Computed values

PET-MAD-S 1.6 (machine-learned potential) predicts that Ba2CaMgCd2Sb2As2 (Cm) has a shear modulus (Hill average) of 20.95 GPa, a Young's modulus (Hill average) of 53.61 GPa, a Poisson's ratio (Hill average) of 0.280, a longitudinal speed of sound in a polycrystal of 3.575 km/s, a transverse speed of sound in a polycrystal of 1.978 km/s and an elastic Debye temperature of 211.9 K.